Simulation summary

Within detailed balance with unit sticking on r2SCAN+rVV10//rev-vdW-DF2, adsorbed RuO4 on Ru(0001) (remark: the same calculation in rev-vdW-DF2 missed its lab check on binding energies; some starts fell apart, so it may be short-lived) is found to have a log10 of the desorption rate constant in s⁻¹ at 200 °C of -41.3, a log10 of the desorption rate constant in s⁻¹ at 300 °C of -31.3 and a log10 of the desorption rate constant in s⁻¹ at 400 °C of -24.3.